Simulation summary

anatase cell of 16 TiO2 units with 1 Y and 1 Sb occupying Ti positions, most stable configuration found, fully relaxed cell | HSE06 on r2SCAN+rVV10 geometries (remark: the same calculation in r2SCAN+rVV10 missed its lab check; the rutile cell can't hold a distortion that may lower it; these methods wrongly put other TiO2 phases below rutile) | total energy with respect to the rutile phase -67.0 meV per formula unit
anatase cell of 16 TiO2 units with 1 Er and 1 Ta occupying Ti positions, most stable configuration found, fully relaxed cell | r2SCAN+rVV10 (remark: this method missed its lab check; the rutile cell can't hold a distortion that may lower it; these methods wrongly put other TiO2 phases below rutile) | total energy with respect to the rutile phase 7.7 meV per formula unit
α-PbO2-type (TiO2)_16 cell with Ga occupying 1 and V occupying 1 of the Ti positions, most stable configuration found, fully relaxed cell | DFT (PBEsol) (remark: the same calculation in r2SCAN+rVV10 missed its lab check; these methods wrongly put other TiO2 phases below rutile; the α-PbO2-type cell's phonons weren't tested) | total energy with respect to the rutile phase -22.9 meV per formula unit
α-PbO2-type TiO2 with 1 S for O in 16 formula units, stress-free | HSE06 on r2SCAN+rVV10 geometries (remark: the same calculation in r2SCAN+rVV10 missed its lab check; the rutile cell can't hold a distortion that may lower it; these methods wrongly put other TiO2 phases below rutile; the α-PbO2-type cell's phonons weren't tested) | total energy with respect to the rutile phase 8.4 meV per formula unit